Calculated properties

According to r2SCAN+rVV10, the reaction RuO4 → RuO4* (with its Ru=O added across a bond of the surface's Si, which opens) on amorphous SiO2 with 4.1 F per nm² (1.45 nm² cell) (remark: not checked against measurements; one patch of a glass that a learned potential made; the product is barely a minimum; the slab has a lower form) has a reaction energy from the separated reactants to the adsorbed products of 0.51 eV. At the r2SCAN+rVV10 level, the reaction Ru(tmm)(CO)3 → Ru(tmm)(CO)2* + CO* (Ru(tmm)(CO)3 = tricarbonyl(trimethylenemethane)ruthenium) at a full inhibitor layer of 3-hexyne (bound by hexyne → C6H9* + ½ H2; 3.3 per nm²) on bare Mo(110) (1.54 nm² cell) (remark: not checked against measurements) shows a reaction energy from the separated reactants to the adsorbed products of -0.47 eV. At the optB88-vdW//rev-vdW-DF2 level, CH₂C(O)CHC(C)O* dissociation into CH₂C(O)CHCO* and C* on Ru(101̄1) (remark: not checked against measurements) shows a ΔE of reaction with adsorbates at infinite separation of -0.86 eV. According to PBE0-D3(BJ) on r2SCAN+rVV10 geometries, the reaction Si-H + NH3 → Si-NH2 + H2 of one molecule with one Si-H bond in Si₄₄N₆₂H₂₆ model of a-SiN:H with 20% hydrogen content (arithmetic mean across 3 typical bonds) (remark: the same calculation in r2SCAN+rVV10 missed its lab check on reaction energies; the glass is a bond-switching model; at some sites it includes a lasting rearrangement of the glass) has an overall reaction energy from the separated molecule and glass to the reacted glass and gaseous by-product (negative if exothermic) of -0.38 eV. At the RPBE//rev-vdW-DF2 level, the reaction Mo(N(CH3)2)* + H* → Mo* + HN(CH3)2* on Si-terminated Mo3Si(110) (remark: this method puts whole depositions too far uphill) shows a ΔE of reaction with adsorbates at infinite separation of 0.10 eV. According to RPBE//r2SCAN+rVV10, the etch step *WO2 + *Cl → WO2Cl(g) (the W is an adatom, and takes Cl from the terrace) on W(110) whose terrace holds 5.3 Cl atoms per nm² (periodic surface cell, 1.13 nm² in area) (remark: not checked against measurements; the open-shell product is less sure) has a reaction energy including product desorption of 3.32 eV, a desorption energy (E_des) of the gas-phase product of 3.32 eV and a ΔE_des of the volatile product from its most stable adsorbed configuration located of 3.79 eV. At the HSE06-D3(BJ)//r2SCAN+rVV10 level, the reaction O-[C4H12NSi]* + MoCl5 → O-MoCl4* + [C4H12NSi]Cl at a full inhibitor layer of bis(dimethylamino)dimethylsilane (bound by SiMe2(NMe2)2 + H* → SiC4H12N* + C2H7N; 3.1 per nm²), less one molecule per cell, on amorphous Ta₂O₅ surface bearing 4.7 OH groups per nm² (1.27 nm² of surface per supercell) (remark: not checked against measurements; one patch of a glass that a learned potential made; other bonds change too; the slab has a lower form) shows a reaction energy from the separated reactants to the adsorbed products of -0.58 eV and a ΔE_rxn (separated reactants → separated products) of -0.93 eV. According to rev-vdW-DF2, SiH₂F(a) → SiHF(a) + H(a) on the Si-terminated (111) face of CoSi₂ (remark: not checked against measurements) has a ΔE of reaction with adsorbates at infinite separation of -0.32 eV. At the rev-vdW-DF2//r2SCAN+rVV10 level, the etch step *CoCl + *Cl → CoCl2(g) (the Co is an adatom, and takes Cl from the terrace) on Co(0001) whose terrace holds 7.1 Cl atoms per nm² (periodic surface cell, 0.84 nm² in area) (remark: not checked against measurements; the product is barely a minimum) shows an energy change of the surface reaction up to the adsorbed products, without desorption of 0.09 eV. According to optB88-vdW//rev-vdW-DF2, the reaction Ir(CH2CHCH2)(CO)3* + H* → Ir(CO)3* + CH3CHCH2* on Si-terminated IrSi(011) (axes b < a < c) (remark: this method puts whole depositions too far uphill) has a ΔE of reaction with adsorbates at infinite separation of -0.83 eV. According to rev-vdW-DF2//r2SCAN+rVV10, the reaction Hf(NEtMe)4 → Hf(NEtMe)3* + NEtMe* (with further changes of bonds; Hf(NEtMe)4 = tetrakis(ethylmethylamido)hafnium) on (0001) surface of wurtzite CoO bearing 5.7 bridging OH groups per square nanometre, representing cobalt native oxide (1.40 nm² of surface per supercell) (remark: not checked against measurements; other bonds change too; this method nearly closes the oxide's gap) has a reaction energy to the adsorbed products relative to the separated reactants (annealed surface) of -2.37 eV. According to rev-vdW-DF2//r2SCAN+rVV10, the reaction GeH3* → GeH* + H2(g) (elimination from an adsorbed fragment; the group's H leaves with one of its own H atoms) at the two atoms of one dimer (Ge-GeH3 and Ge-H) on Si(001)-(2×1) with all other surface sites capped by H (slab model with a 2.36 nm² lateral cell) (remark: not checked against measurements) has a ΔE_rxn (separated products) of 1.10 eV, a pre-desorption reaction energy (to adsorbed products) of 1.14 eV and an E_des of the gaseous product of -0.04 eV. According to RPBE//rev-vdW-DF2, Rh(acac)2* → Rh(acac)* + acac* on Rh(211) (acac: acetylacetonate) (remark: this method puts whole depositions too far uphill) has a ΔE of reaction with adsorbates at infinite separation of -0.55 eV. According to rev-vdW-DF2, the reaction SiN(C(CH3)(NCH3))(CH3)* → Me-amd* + Si* on Ru/Si-terminated CsCl-type RuSi(110) (Me-amd: N,N'-dimethylacetamidinate) (remark: not checked against measurements) has a ΔE of reaction with adsorbates at infinite separation of 0.09 eV. According to r2SCAN+rVV10, the reaction SiH2Cl* → SiH2* + Cl* (decomposition of an adsorbed fragment; the group's Cl moves to a surface Si atom that is three or more bonds from its site, and its Si atom bonds to a surface Si atom that is two bonds from its site) at the two atoms of one dimer (Si-SiH2Cl and Si-Cl) on otherwise clean Si(001)-2×1 under −3.0% in-plane strain (slab model with a 2.22 nm² lateral cell) (remark: not checked against measurements; a state with two lone dangling bonds may have a lower, spin-polarized form) has a net energy change on reaction, ΔE of -0.61 eV. At the RPBE//rev-vdW-DF2 level, CCHCHC* → 2 CHC* on Si-terminated NbSi₂(101̄2) (remark: not checked against measurements) shows a ΔE of reaction with adsorbates at infinite separation of -0.07 eV. According to r2SCAN+rVV10//rev-vdW-DF2, CF₃C(O)₂CHC(O)O(ads) → CF₃C(O)O(ads) + CHC(O)O(ads) on Cu(111) (remark: not checked against measurements) has a ΔE of reaction with adsorbates at infinite separation of -0.20 eV. At the RPBE//rev-vdW-DF2 level, the reaction Ti(N(CH3)2)4* → Ti(N(CH3)2)3* + N(CH3)2* on Al-terminated γ-TiAl(110) (remark: this method puts whole depositions too far uphill) shows a ΔE of reaction with adsorbates at infinite separation of -1.14 eV. At the rev-vdW-DF2 level, CHNH* dissociation into CH* and NH* on the Al/Ni-terminated NiAl(110) surface (remark: not checked against measurements) shows a ΔE of reaction with adsorbates at infinite separation of -0.35 eV. According to ωB97M-V//r2SCAN+rVV10, the reaction BuSH → SBu* + H* (by S-H scission; BuSH = butanethiol) on hydroxylated m-ZrO₂(1̄11) with 4.5 bridging OH/nm² (1.33 nm² of surface per supercell) (remark: not checked against measurements) has a reaction energy to the adsorbed products relative to the separated reactants (annealed surface) of -1.31 eV. At the RPBE//r2SCAN+rVV10 level, the reaction N-H* + Si(nPr)Cl3 → N-Si(nPr)Cl2* + HCl (first ligand exchange) on β-Si₃N₄(0001) with mixed NH₂ (6.0 per nm²) and NH (6.0 per nm²) termination (slab model with a 1.50 nm² lateral cell) (remark: not checked against measurements; other bonds change too) shows a ΔE_rxn from the separated reactants to the separated products of 0.68 eV, a reaction energy to the adsorbed product state, referenced to the separated reactants, before desorption of 0.23 eV and an E_des of the gaseous product of 0.45 eV. According to r2SCAN+rVV10//rev-vdW-DF2, the surface reaction SiCl₂I_ads → SiCl₂_ads + I_ads on NiSi(111), Ni/Si termination (remark: not checked against measurements) has a ΔE of reaction with adsorbates at infinite separation of -0.71 eV. According to rev-vdW-DF2 on r2SCAN+rVV10 geometries, the reaction Si-O + HCl → Si-Cl + H-O of one molecule with one Si-O bond in a-Si₂N₂O (for cleavage of one 1.63 Å bond chosen for its low transition- and final-state energies, with attack on Si bound to 3 O and 1 N, the leaving O bridging 2 Si at 120°) (remark: the same calculation in r2SCAN+rVV10 missed its lab check on reaction energies; a learned potential made the glass; the attacked bond doesn't fully break) has an energy of reaction from the separated gas molecule and glass, negative when energetically favored of -0.24 eV. At the r2SCAN+rVV10//rev-vdW-DF2 level, the reaction Ni(dmap)* + O* → Ni(CH3N(CH2)CH2CH(CH3)O)* + OH* on Ni(111) (dmap: 1-dimethylamino-2-propoxide) (remark: this method puts whole depositions too far uphill) shows a ΔE of reaction with adsorbates at infinite separation of 0.10 eV.